{"compound": "Ag4Au5Cu", "space_group": "P2/m, monoclinic", "method": "DFT (r2SCAN)", "Debye characteristic temperature from elastic data [K]": 152.0}
{"compound": "GaAlNSb", "space_group": "Pmc21, orthorhombic", "method": "DFT (PBEsol)", "Debye characteristic temperature from elastic data [K]": 327.7}
{"compound": "Hg2SiTe4", "space_group": "I-42m, tetragonal", "method": "SG4", "Debye characteristic temperature from elastic data [K]": 139.3}
{"compound": "Ca3SeO6", "space_group": "R-3, rhombohedral", "method": "DFT (PBEsol)", "Debye characteristic temperature from elastic data [K]": 544.5}
{"compound": "Sc2InTe", "space_group": "R-3m, rhombohedral", "method": "DFT (r2SCAN)", "Debye characteristic temperature from elastic data [K]": 263.3}
{"compound": "CsRbBr2I4", "space_group": "R-3m, rhombohedral", "method": "DFT (LDA)", "Debye characteristic temperature from elastic data [K]": 114.4}
{"compound": "TiRh2Al5", "space_group": "P2/m, monoclinic", "method": "DFT (PBEsol)", "Debye characteristic temperature from elastic data [K]": 447.5}
{"compound": "YZrPt2", "space_group": "P4/mmm", "method": "DFT (r2SCAN)", "Debye characteristic temperature from elastic data [K]": 209.9}